Computed values

* bixbyite In2O3 in Ia-3, Al on In's site next to Mg on In's site, charge 0, spin 1/2, on the In site with 6 O at a mean 2.18 Å and the In site with 6 O at a mean 2.19 Å, about C1 symmetry, nucleus: Al with 6 O at 1.92 to 2.02 Å, part of the defect, 1.97 Å from the atom with the most spin: DD-PBE0 on HSE06 geometries (remark: a lower, rearranged state exists) e²qQ/h of ²⁷Al 4.51 MHz, integrated spin magnetization in the atom's Voronoi volume -0.009 electrons
* adsorbate-free Ru (0001) facet, surface Ru atom (bonded to H and 9 Ru, and to 2 C of the adsorbate; 0.1 Å above the adsorbate-free surface's top heavy atom) beside intact adsorbed Ru(acac)3, coverage 0.63 × 10¹⁴ cm⁻²: r²SCAN ΔSCF on r²SCAN+rVV10 geometries (remark: its lab check passed, but had no case like this; partly dissociated, with a bond stretched by over 18%) E_B(Ru 3d5/2) (E_F = 0, calibrated to one experimental line) 279.68 eV, ΔE_B(Ru 3d5/2) relative to the substrate line -0.31 eV, ΔBE_initial(Ru 3d5/2) vs. substrate peak -0.31 eV, ΔBE_final(Ru 3d5/2) vs. substrate peak 0.00 eV
* a Ga dangling bond (backed by three N) with added OH near the interface of SiO2 on GaN(1-100), 0.6 Å into the GaN from interface 1: DFT-HSE06 (remark: one site in one model; its depth differs with its charge; this method missed its lab check) isotropic HFCC (17O) of the atom with the largest spin population, charge state +1 -86.8 MHz
* a-InGaO (In:Ga = 2:1), In atom (neighbours O at 2.09, 2.16, 2.16, 2.30 and 2.33 Å; H at 1.80 Å; nearest metal Ga at 3.06 Å; 1.8 Å from the defect) at an O vacancy holding one H (charge -1; as H on metal; the missing O was bonded to 2 In and 2 Ga; nearest metals In at 1.9 Å, Ga at 2.1 Å, In at 2.2 Å, Ga at 2.3 Å and Ga at 3.4 Å): LAK ΔSCF on r²SCAN geometries (remark: not checked against measurements; a learned potential made the glass; it may ionize in a larger cell; metals trap two of the electrons, and in HSE06 such forms are almost never as stable as charge +1; includes a lasting rearrangement of the glass; without the cell's charged background, about 0.2 eV higher per unit of positive charge) In 3d XPS binding energy shift vs. the mean over In atoms in the defect-free film -0.48 eV
* amorphous Ga-Zn oxide (Ga:Zn = 1:2), O atom (neighbours Ga at 1.82 Å (which has 4 O), Ga at 1.82 Å (4 O), Zn at 1.93 Å (4 O)), defect-free, quenched sample 6, 1 eV broadening, energy scale calibrated to ZnO's measured peak: LAK with a full core hole on r²SCAN geometries (remark: not checked against measurements; a learned potential made the glass) O K-edge absorption intensity at the top of peak 1 of 3 (as a cross section) 1.04 Mb, X-ray absorption cross-section σ at the 2nd of 3 O K-edge peaks 1.03 Mb, O K-edge XAS peak height (absolute cross section, 3rd of 3 peaks) 0.50 Mb
* zinc monoselenide, Cr_Zn center, net magnetization 4 μB (q = 0), 5 μB (q = -1): HISS (remark: such barriers missed their lab check, and real ones can be far lower) height of the crossing point above the initial-state minimum in the configuration coordinate diagram, electron capture at q = 0 0.03 eV, Marcus barrier for electron capture in charge state 0 0.04 eV
* reaction Co(tmeda)Cl2* → Co(CH3N(CH2)CH2CH2N(CH3)CH3)Cl2* + H* on Si-terminated CoSi2(111) precovered with 8.1 Cl per nm², 1.49 nm² cell, tmeda: tetramethylethylenediamine: rev-vdW-DF2 (remark: this method missed its lab check on clean surfaces' barriers; the barrier may be far too high, as the path may not begin at the reactant's lowest pose; the surface itself rearranges; the clean surface was searched harder than the layer; it binds differently on the clean surface) difference in gas-referenced transition-state energy between the covered and clean surfaces (covered − clean) 2.45 eV
* fluorinated anatase TiO2(101), with 5.2 terminal F and 5.2 bridging F per nm², N atom (bonded to 2 C, and to Ti of the surface) of intact adsorbed pyridine, coverage 0.86 per nm²: r²SCAN ΔSCF on r²SCAN+rVV10 geometries (remark: its lab check passed, but had no case like this) N 1s core ionization energy (relative to the vacuum level of the surface with no adsorbate, calibrated using one experimental peak) 406.04 eV
* otherwise H-terminated Si(111), reaction AsH2C(CH3)3(g) → AsHC(CH3)3* + H* (dissociative adsorption) at two neighbouring top atoms (bare Si and bare Si), 1.15 nm² surface cell: RPBE//r²SCAN+rVV10 (remark: not checked against measurements) binding energy before reaction (negative if bound) -0.43 eV, energy change on going from the separated reactants to the product -1.83 eV
* β-Si3N4(0001) covered with NH2 (6.0 nm⁻²) and NH (6.0 nm⁻²), band of the Si-N stretch of NH2 bonded to Si (mixed with the motion of the slab's own bonds; the lower in wavenumber of 2 such; one mode per cell) at the reacting site after the step Ru(chd)(CO)3 → Ru(chd)(CO)2* + CO (chd = 1,3-cyclohexadiene), cell area 1.5 nm²: r²SCAN+rVV10 (remark: the product may have lower forms) bond length averaged over the stretching bonds 1.746 Å, Cartesian IFC between the bonded atoms in the bond direction 18.1 eV/Å², proportion of the band due to the named motion 77 %
* AlTi2C in P63/mmc, Mg_Al center: DFT-r2SCAN (remark: not checked against measurements) defect formation energy of dissolved Mg, chemical potentials fixed by bulk Mg and bulk Al 1.23 eV
* (100)-oriented Si0.5Ge0.5 (2×1 reconstruction, starting termination of one H per dimer atom, subsequent HF uptake of 1.6 nm⁻²), recoil ejection of H from the surface, 3.326 eV H recoil perpendicular to and away from the surface, outermost site, 1 H–Ge surface bond, cell area 1.22 nm², 0 K, one run: r²SCAN molecular dynamics local magnetic moment in the atomic spheres of the H at 2.26 fs 0.00 μ_B, local magnetic moment in the atomic spheres of the H at 5.24 fs 0.00 μ_B, local magnetic moment in the atomic spheres of the H at 9.7 fs 0.32 μ_B, local magnetic moment in the atomic spheres of the H at 16.01 fs 0.36 μ_B
* diplatinum silicide in I4/mmm, self-supporting film (orientation (112), thickness 0.61 nm), 3-atomic-layer-thick film: RPBE on rescaled r²SCAN geometries (remark: this method missed its lab check on elements' work functions) Φ 4.97 eV
* amorphous In-Ga-Zn-O (In:Ga:Zn = 3:2:1), O atom (bonded to 3 In and 1 Ga at 2.07 to 2.23 Å), pristine, quenched model 8: DFT-r2SCAN (remark: such values missed their lab check; a learned potential made the glass; the sign means little, as η is near 1) C_Q(¹⁷O) -2.14 MHz, asymmetry η_Q of the quadrupole coupling tensor 0.95
* antimony-doped silicon cluster model SiF3–SbH2 undergoing Si–Sb bond cleavage by HF2⁻ (aq), extra explicit waters: 3, etchant: 1 M, mechanism: associative: ωB97M-V/SMD//B3LYP-D4 (remark: this method missed its lab check) gas-phase electronic term ΔE‡_gas of the Gibbs energy of activation at 25 °C -84.1 kJ mol⁻¹, continuum solvation term of the activation Gibbs energy ΔG‡ at 25 °C 50.4 kJ mol⁻¹, ΔZPE‡ at 25 °C 8.4 kJ mol⁻¹, ΔH_therm contribution to ΔG‡(25 °C) 2.9 kJ mol⁻¹, entropy term (-TΔS) of the free energy barrier at 25 °C 47.9 kJ mol⁻¹
* rhombohedral lanthanum aluminum oxide in R-3c, Hf_Al–H_i pair, charge +1, C1 symmetry, local vibrational mode: the 4th highest of 4: DFT-r2SCAN (remark: may depend on the cell's size and k-points) proportion of the vibrational mode's kinetic energy localised on the hydrogen of the defect 0.37, largest single-atom fractional contribution to the kinetic energy of the mode among 4 nearby oxygen atoms 0.11, fraction of the mode's kinetic energy on one O atom 1.54 Å from the defect H atom 0.10, modal KE fraction (nearby O, 2nd highest value of 4) 0.09, modal KE fraction (nearby O, 3rd highest value of 4) 0.09, fractional contribution of a nearby oxygen atom to the kinetic energy of the mode (4th highest of 4 such contributions) 0.09
* rearranged form of fluorinated α-Al2O3(1-102), with terminal F and bridging F, after replacing 2.5 O per nm² by 2 F each, removal of one surface atom as AlF3(g), 1.22 nm² cell: r²SCAN+rVV10 (remark: not checked against measurements; a rebuilt layer, which a real surface needn't reach; an upper bound) minimum removal energy over the sites sampled, any ligands coming from the surface 3.84 eV
* a-InZnO (In:Zn = 2:1), O atom (bonded to 2 In and 2 Zn; 3.15 Å from the defect) at interstitial H (charge -1; as H on metal; nearest metals In at 1.8 Å, In at 1.9 Å, Zn at 2.6 Å, In at 3.2 Å and Zn at 3.5 Å): DFT-r2SCAN (remark: such values missed their lab check; a learned potential made the glass; usually not the lowest form at this charge; the sign means little, as η is near 1) C_Q(¹⁷O) 1.41 MHz, asymmetry η_Q of the quadrupole coupling tensor 0.94
* TaN(001)–amorphous SiO2–TaN(001) junction with O added at an areal density of 4.0 nm⁻², added O atom (bonded to 4 Ta at 2.04 to 2.10 Å; 3.3 Å into the electrode from the electrode's outer plane) at interstitial O (3.3 Å into the electrode from the electrode's outer plane) in a stack: LAK ΔSCF on r²SCAN geometries (remark: atoms' shifts narrowly missed their lab check; one small model of the interface; includes a wider rearrangement of the stack) O 1s core-electron binding energy (CEBE) from the Fermi level, with one-line calibration to experiment 531.10 eV
* Ni3Si in Pm-3m, Zr migration by the vacancy mechanism, on Ni's site, paired with a vacancy of Ni: RPBE on r²SCAN geometries (remark: not checked against measurements) E_b(solute–vacancy), with E_b > 0 for attraction 0.62 eV
* third transition state in the aqueous cleavage of the Si-O bond of Si(NH2)2(OH)-OSiH3 (a cluster model of silicon oxynitride) by HO2⁻ (keeping its O-O bond), 3 further explicit waters, etchant at 1 mol/L, associative path; at this point: Si-O forms: ωB97M-V/SMD//B3LYP-D4 WBI(Si–O_leaving) 0.60, IAO-derived charge of the silicon center 1.78 e, IAO charge q(O) of the leaving atom -1.03 e, Wiberg index of the developing Si···O bond 0.15
* antipolar orthorhombic (Pbca) Hf0.5Zr0.5O2 doped with 6.25 cat.% K, charge-compensated by oxygen vacancies on 4.69% of the O sites, 0 GPa, Hf15Zr15K2O61 quasirandom supercell, single configuration: r²SCAN+rVV10 (remark: not checked against measurements; a more distorted form of the stress-free polar phase is lower) energy relative to the polar o-phase (Pca2_1) -27.6 meV per formula unit
* AlN (P63mc) with Y on 2.78% of the Al sites (1.3×10²¹ cm⁻³), periodic array of neutral dopants, at the undoped r2SCAN lattice, no spin-orbit coupling: LAK on r²SCAN geometries (remark: not checked against measurements) doping-induced valence band edge shift (aligned at the host cores) -0.041 eV, Bloch character retained by the valence band edge 93 %, atom-projected weight of Y at the valence band edge E_V 3.4 %, change in CBM energy due to doping, with the host atom cores as reference -0.046 eV, CBM spectral weight 96 %, Y character of the CBM 3.2 %
* a-InGaZnO4 at a low density of 5.24 g/cm³, O atom (neighbours Ga at 1.82 Å (which has 4 O), Zn at 1.99 Å (3 O), In at 2.11 Å (5 O); 3.1 Å from the defect) at an O vacancy with one H 2.5 Å away (charge 0; as H on metal; the missing O was bonded to 1 Ga and 2 Zn; the metals nearest to the vacant site are Ga at 1.7 Å, Zn at 1.8 Å, Zn at 2.2 Å, Ga at 3.5 Å and Zn at 3.6 Å): HSE06 on r²SCAN geometries (remark: a learned potential made the glass; this form is never the stable one in HSE06) site-projected s spin magnetisation (PAW sphere) 0.005 electrons, atomic p spin population (PAW sphere) 0.044 electrons
* a free-standing (110) film of 6 cation layers cut from rutile (P42/mnm) TiO2, 2×1 cell, bare, doped with 1 Si for Ti per 38 Å² cell, dopants in the second cation layer: LDA on r²SCAN+rVV10 geometries (remark: not checked against measurements) solution energy (taking up α-cristobalite and giving off rutile TiO2) 0.727 eV per Si, Δ(E_vac,near − E_vac,far) on doping (faces near to and far from the dopants) 0.09 eV
* m-HfO2(001) between two Ti3AlC(001) contacts, O atom (bonded to 3 Hf at 2.01 to 2.22 Å; 2.5 Å from the defect's centre; 4.9 Å into the monoclinic HfO2(001) from the electrode's outer plane) at F on O's site (2.7 Å into the monoclinic HfO2(001) from the electrode's outer plane) in a stack: PBEsol ΔSCF on r²SCAN geometries (remark: atoms' shifts narrowly missed their lab check; one small model of the interface; atoms move off their sites; the stack's own moments are left out; the oxide's binding energies are probably too high) O 1s core-electron binding energy (CEBE) from the Fermi level, with one-line calibration to experiment 531.38 eV
* Al3YN4 in Cm, Pt_Y center, alloy with ordered site occupancies: G₀W₀@r²SCAN + r²SCAN relaxation energies (remark: spin-orbit coupling matters here, and is left out; less sure for a partly filled d or f shell; a charge may not be stable; an unsure finite-size correction; the carriers may be the host's own; the host's gap may be too narrow; not converged with the cell's size; not checked against measurements) (3+/2+) triple donor level above the valence band -0.12 eV
* otherwise clean Ge(001)-(2×1) surface, reaction GeCl3* → GeCl2* + Cl* (decomposition of an adsorbed fragment; the group's Cl moves to a surface Ge atom that is two bonds from its site, and its Ge atom bonds to a surface Ge atom that is two bonds from its site) at the two atoms of one dimer (Ge-GeCl3 and Ge-Cl), 2.56 nm² surface cell: transition-state theory on rev-vdW-DF2//r²SCAN+rVV10 (remark: r2SCAN+rVV10 missed its lab check on barriers; a higher saddle may lie on the way; a state with two lone dangling bonds may have a lower, spin-polarized form; other bonds change too) base-10 logarithm of the barrier-crossing rate constant in s⁻¹ at 300 °C 7.6, base-10 logarithm of the barrier-crossing rate constant in s⁻¹ at 400 °C 8.5, base-10 logarithm of the barrier-crossing rate constant in s⁻¹ at 500 °C 9.1
* gaseous Ni(PF3)3, name: tris(trifluorophosphine)nickel: binary-encounter-Bethe (BEB) theory on G0W0 levels//ωB97X-D3(BJ) (remark: not checked against measurements) peak total electron-impact ionisation cross-section 21.9 Å², position of the maximum in the electron ionisation cross-section 114 eV
* Ga2O3 in the amorphous phase, O atom (bonded to 3 Ga; to 4 Ga without the defect; 3.96 Å from the defect) at an O vacancy with one H 2.5 Å away (charge -1; as H on metal; the missing O was bonded to 3 Ga; the metals nearest to the vacant site are Ga at 1.1 Å, Ga at 1.6 Å, Ga at 2.5 Å, Ga at 3.1 Å and Ga at 3.4 Å): DFT-r2SCAN (remark: not checked against measurements; a learned potential made the glass; metals trap two of the electrons; without the cell's charged background, about 0.2 eV higher per unit of positive charge; with the core hole its sign may differ) O 1s binding energy shift in the initial-state approximation, relative to the O mean in the pristine film -0.58 eV, defect-induced initial-state shift in the O 1s binding energy of the same atom -0.15 eV
* 2H-tungsten(IV) sulfide in P63/mmc, Mo_W–H_i pair, 2H polytype, experimental lattice constants, charge state -1: DFT-r2SCAN net Bader charge of one sulfur atom located 0.6 Å from the centre of the defect -0.48 e, W Bader charge (mean of 2 atoms, 2.3 Å from defect centre) 1.32 e, net Bader charge of one sulfur atom located 2.8 Å from the centre of the defect -0.70 e, S Bader charge (mean of 2 atoms, 2.9 Å from defect centre) -0.69 e, S Bader charge (mean of 2 atoms, 3.4 Å from defect centre) -0.69 e, S Bader charge (mean of 2 atoms, 3.9 Å from defect centre) -0.69 e
* α-cristobalite SiO2(101) slab terminated by 4.9 single Si–OH groups per nm² of surface, etch step (*O)3SiBr + HF(g) + H2O(g) → (*O)3SiF + HBr(g) + H2O(g) (HF replacing Br, with H2O as the proton's relay), 1.63 nm² surface cell: r²SCAN+rVV10 (remark: this method missed its lab check on barriers; a higher saddle may lie on the way; a lower path may exist; the saddle covers only part of the step) reverse barrier from the adsorbed products 1.39 eV